When Sr-Ta co-doped m-Hf<sub>0.5</sub>Zr<sub>0.5</sub>O<sub>2</sub> (P21/c), 3.12 cat% Sr and 6.25 cat% Ta (stress-free, Zr<sub>15</sub>Hf<sub>14</sub>Ta<sub>2</sub>SrO<sub>64</sub> SQS supercell, one configuration) is calculated with DFT-r2SCAN (remark: not checked against measurements), the short lattice constant of the pseudocubic cell is 5.139 Å, the intermediate axis length of the pseudocubic unit cell is 5.213 Å and the largest pseudocubic lattice parameter is 5.314 Å.
We ran r2SCAN+rVV10//rev-vdW-DF2 on the decomposition of SiCl<sub>4</sub>* to SiCl<sub>3</sub>* + Cl* over silicon-terminated tetragonal WSi<sub>2</sub>(112) with preadsorbed bromine (6.4 atoms/nm²) (simulation cell of 1.24 nm² in the surface plane) (remark: the same calculation in rev-vdW-DF2 missed its lab check on clean surfaces' barriers; the layer has a lower arrangement that the search missed; the surface itself rearranges; counts from the reactant's rearranged layer; the top may be too high, as its layer is in a higher form than the reactant's; the clean surface's value is doubtful; it binds differently on the clean surface) and found that its coverage-induced shift of the transition-state energy from its clean-surface value, both relative to the gas phase is 1.51 eV.
We ran PBEsol ΔSCF on r2SCAN+rVV10 geometries on a C atom (bonded to 3 H and Si; one of 3 alike) of intact adsorbed SiMe3(OMe) on bare m-ZrO<sub>2</sub>(-111) surface (adsorption density 0.75 nm⁻²) (remark: not checked against measurements; at best metastable, as a reacted form is lower) and found that its core-level C 1s binding-energy shift relative to C bonded to 3 H and Si in gaseous SiMe3(OMe) is 0.22 eV.
We ran r2SCAN on HSE06 geometries on a Li atom occupying a Ga lattice site next to a Fe atom occupying a Ga lattice site in beta-gallium oxide (charge -1, spin 2, on the Ga site with 4 O at a mean 1.84 Å and the Ga site with 6 O at a mean 2.00 Å, about C1 symmetry, nucleus: O with 2 Ga at 1.84 to 1.85 Å and 1 Fe at 1.93 Å, 1.93 Å from the atom with the most spin) (remark: in a test radical the isotropic part was over 25% off the all-electron value) and found that its isotropic part of the ¹⁷O hyperfine tensor is -17.7 MHz and its anisotropic ¹⁷O hyperfine coupling constant b (A∥ = a + 2b) is 1.93 MHz.
When a V_As–2H complex near the Al<sub>2</sub>O<sub>3</sub>/Ga-terminated GaAs(001) interface (1.7 Å into GaAs from interface 1 (cation-terminated top (001) face of GaAs, in contact with Al<sub>2</sub>O<sub>3</sub>)) is calculated with HISS (remark: one site in one model; the defect moves or rebonds away from this site; not checked against measurements), the E<sub>bind</sub>(2 H) referenced to free atoms, positive for binding, q = -2 for both initial and final states is 5.74 eV and the E<sub>bind</sub>(2 H) referenced to free atoms, positive for binding, q = -3 for both initial and final states is 4.63 eV.
When cubic rocksalt (B1) AlN with gallium and yttrium substituting 8.33% and 8.33% of the cations, respectively (stress-free, Al<sub>40</sub>Ga<sub>4</sub>Y<sub>4</sub>N<sub>48</sub> SQS supercell, one configuration) is calculated with r2SCAN+rVV10 (remark: not checked against measurements), the a is 4.147 Å.
When decohesion between adjacent (101) planes in silica (space group P4<sub>1</sub>2<sub>1</sub>2) (α-cristobalite structure, cut between atomic planes 0.43 Å apart, with O outermost on both sides) is calculated with DFT-r2SCAN, the unrelaxed separation energy at an opening displacement of 1.4 Å is 3.969 J/m2, the unrelaxed separation energy at an opening displacement of 1.9 Å is 4.427 J/m2, the unrelaxed separation energy at an opening displacement of 2.6 Å is 4.616 J/m2, the unrelaxed separation energy at an opening displacement of 3.6 Å is 4.679 J/m2 and the ideal work of separation (rigid, fully separated) is 4.694 J/m2.
When the reaction Si-C + H2S → Si-SH + H-C of one molecule with one Si-C bond in amorphous hydrogenated silicon carbide (a-SiC:H) containing 42 at.% hydrogen (Si<sub>40</sub>C<sub>44</sub>H<sub>60</sub> model) (for the bond with the lowest-lying transition state identified) is calculated with PBE0-D3(BJ) on r2SCAN+rVV10 geometries (remark: barely checked against measurements; the glass is a bond-switching model; probably about 0.2 eV too low, to judge by coupled cluster on molecules), the activation barrier ΔE‡ referenced to the molecule's most stable precursor state at the bond is 1.07 eV.
When the recoil ejection of H from the surface of β-Si<sub>3</sub>N<sub>4</sub>(0001) functionalized with 6.0 F/nm² and 6.0 NH/nm² (kick 50° from the outward normal at a random open azimuth to the H atom, which has 1 H-N bond to the surface and lies 0.45 Å below the highest atom, 1.50 nm² cell at 0 K, one trajectory after a recoil of 7.674 eV) is calculated with r2SCAN molecular dynamics, the restoring force on H at 2.5 fs is 4.99 eV/Å, the restoring force on H at 14.07 fs is -0.27 eV/Å, the restoring force on H at 23.62 fs is -0.20 eV/Å, the restoring force on H at 29.57 fs is -0.38 eV/Å, the restoring force on H at 34.5 fs is -0.05 eV/Å and the restoring force on H at 39.26 fs is 0.03 eV/Å.
We ran rev-vdW-DF2//r2SCAN+rVV10 on the reaction La(tfac)2* + Htfac(g) → La(tfac)3* + H* (on O) (tfac = trifluoroacetylacetonate) at a top La atom (originally bonded to 6 O) on clean hexagonal La<sub>2</sub>O<sub>3</sub>(0001) surface (lateral cell area of 1.20 nm²) (remark: not checked against measurements; crowded by its periodic images) and found that its energy change on ligand uptake is -1.64 eV.
We ran rev-vdW-DF2 on SiHBr<sub>2</sub>(ads) → SiBr<sub>2</sub>(ads) + H(ads) on Si-terminated Mo<sub>5</sub>Si<sub>3</sub>(110) (remark: this method missed its lab check) and found that its forward activation barrier from the adsorbed reactant is 0.70 eV.
We ran DFT-HSE06 on a Se atom occupying an O lattice site in HZO (space group Cmmm) (site 4j, neighbors 2 × Hf + 1 × Zr, mean distance 2.10 Å) (remark: the host's gap may be too narrow) and found that its (0/4+) transition level above the valence band is 2.16 eV and its (0/4+) transition level below the conduction band is 3.20 eV.